Calculated properties

Formula  Space group  System  Theory  Result
C8H5IN4  P-1, no. 2  P = 3 GPa  DD-RSH-CAM  theoretical lowest direct bandgap 4.523 eV
BeHg2Te2Se  Cm, no. 8  -  r2SCAN  ΔHf -0.23 eV atom⁻¹